* Sc2MgCo2 [P4/mbm, tetragonal]: r²SCAN ρ 4.43 g/cm³, formation energy with respect to competing phases 134 meV atom⁻¹, cohesive energy E_c 3.95 eV atom⁻¹, total density of states (TDOS) at E_F 0.62 per eV per atom